{"formula": "TiMnCoGe", "sg": "F4̄3m, No. 216", "case": "Ga substituting for Ge, 1 in 8", "xc": "HSE", "calculated maximum gap around the Fermi energy [eV]": 1.026, "calculated gap between the highest occupied and lowest unoccupied levels [eV]": 0.000}
{"formula": "Ge3Si", "sg": "C2", "case": "As substituting for Si (next to 3 Ge and 1 Si), 1 in 6", "xc": "GFN1-xTB (tight binding)", "calculated maximum gap around the Fermi energy [eV]": 0.610, "calculated gap between the highest occupied and lowest unoccupied levels [eV]": 0.000}
{"formula": "Ta₃NbCo₈Ga₄", "sg": "Pm3̄m, No. 221", "xc": "GGA-PBEsol", "density [g/cm^3]": 11.34, "average nearest-neighbor distance [Å]": 2.542, "unit cell dimension a [Å]": 5.877, "average distance d_avg from Ta to the 8 nearest atoms [Å]": 2.543, "average distance d_avg from Nb to the 8 nearest atoms [Å]": 2.550}
{"formula": "LaFeSn₃", "sg": "I4mm, No. 107", "xc": "GGA-PBEsol", "near-Fermi-level density of states (DOS, window half-width ≈ 0.2 eV) [states/eV per atom]": 0.556, "GH [GPa]": 37.45, "E_Hill [GPa]": 97.59, "elastic stiffness constant C11 [GPa]": 149.8, "elastic stiffness constant C12 [GPa]": 44.78, "elastic stiffness constant C13 [GPa]": 57.98}
{"formula": "Ba₂AuZn₃", "sg": "Fmmm, No. 69", "xc": "r²SCAN", "unit cell dimension a [Å]": 9.156, "b-axis length [Å]": 9.227, "unit cell dimension c [Å]": 15.94}
{"formula": "Ta₂W₃S₉Se", "sg": "R3m, No. 160", "xc": "HSE", "near-Fermi-level density of states (DOS, window half-width ≈ 0.4 eV) [states/eV per atom]": 0.233}
{"formula": "Ti₂IrGe₂", "sg": "C2/m, No. 12", "xc": "GGA-PBEsol", "remark": "without LO-TO splitting", "maximum zone-center phonon frequency (no LO-TO splitting) [cm-1]": 280}
{"formula": "La₂VPt₃Si₄", "sg": "P4̄m2, No. 115", "case": "neutral interstitial Pt, 30-atom cell", "xc": "r2SCAN+rVV10", "remark": "doubtful", "near-Fermi-level density of states (DOS, window half-width ≈ 0.4 eV) [states/eV per atom]": 0.439, "spin polarisation near the Fermi level [%]": 3.27, "net spin magnetization integrated over the cell [μB]": 2.267, "largest on-site spin moment [μB]": 1.922}